Simulation summary

According to DFT-r2SCAN, tetragonal Eu4Bi2O (space group I4/mmm, tetragonal) has a compression modulus of 45 GPa.